r²SCAN+rVV10 predicts that CsSbO2 [C2/c] has a ΔHf of -1.68 eV atom⁻¹.

DFT-r2SCAN predicts that Li2SiH6 [P42/mnm] has a calculated Eg of 3.17 eV.

DFT-PBE predicts that CaBi2O6 [P-31m] has a ΔHf of -1.33 eV atom⁻¹.

DFT-HSE06 predicts that Mg2FeH6 [Fm-3m] has a calculated Eg of 4.25 eV.

DFT-r2SCAN predicts that Ti₂Rh₄Sn₃ [R3̄m] has a net magnetization of 0.21 μB/atom.

HSEsol gives KNa₂Zn₃Sb₃ [P6̄m2] a calculated direct band gap of 1.07 eV, a calculated density of 4.22 g/cm3 and an energy above the convex hull of competing phases of 46 meV per atom.

r²SCAN+rVV10 gives CaGa₂Te₂Br₂ [P3m1] (no spin) a calculated Eg of 1.56 eV.

DFT-r2SCAN predicts that U₃B₂N₂ [P6̄m2] has a calculated Eg of 0.00 eV.

DFT (LDA) predicts that Th3Fe [Cmcm] has a net magnetization of 0.00 μB/atom.

DFT-r2SCAN predicts that RbAsO₂ (rubidium metaarsenite) [Pbcm] has a net magnetization of 0.00 μB/atom.

r²SCAN+U gives β-nickel(II) oxalate a net magnetization of 0.00 μB/atom.

DFT-r2SCAN gives EuOs₃B₂ [P6/mmm] a bulk elastic modulus of 252 GPa.

DFT-r2SCAN gives Pb₃Bi₂Te₆ [R3̄m] a calculated direct band gap of 0.90 eV.

DFT-r2SCAN predicts that Sc2Au2In [P42/mnm] has a ΔHf of -0.83 eV atom⁻¹.

DFT-r2SCAN predicts that CaC2-type lutetium dicarbide has a volume per atom of 12.7 Å³ per atom.

DFT-r2SCAN predicts that La₃TiSb₅ [P6₃/mcm] has a calculated density of 7.05 g/cm3, an energy above the convex hull of competing phases of -5 meV per atom, a cohesion energy of 4.41 eV atom⁻¹ and an electronic density of states at the Fermi level N(EF) of 0.31 per eV per atom.